Computed values

α-cesium chloride (Pm-3m, cubic), -0.75% isotropic strain within the (111) plane | r²SCAN | energy relative to the unstrained cell: 0.596 meV/atom | mean in-plane stress, positive in tension: -0.257 GPa
Ge₂O₈SiSn (P2/m, monoclinic), -1% isotropic strain within the (001) plane | GGA-PBEsol (remark: without LO-TO splitting) | highest zone-center phonon: 852 cm-1
InGaSe2 (I222), +2% biaxial strain in the (001) plane | TASK | calculated smallest direct gap: 0.823 eV
alpha-cristobalite-type carbon dioxide, external pressure of 9 GPa | r²SCAN | enthalpy relative to the P6222 structure: -295.1 meV/atom
gadolinium gallium germanide GdGaGe (P-6m2, hexagonal) | GGA-PBE | volume: 21.4 Å³/atom
GeN₄SiSn (Pm, monoclinic) | GGA-PBE | calculated smallest direct gap: 1.893 eV
tungsten molybdenum nitride W₂MoN₃ (P3m1, trigonal) | rVV10 | formation energy: -0.16 eV/atom
NaBiTi₂O₆ (NBT) (R3, rhombohedral), +1.6% axial strain in the [0001] direction | GGA-PBEsol | calculated smallest direct gap: 2.818 eV [experiment: unstrained Na0.5Bi0.5TiO3 (alloy, R3c): optical gap = 3.03 eV (ceramic, direct-gap Tauc plot, UV-visible Tauc plot)]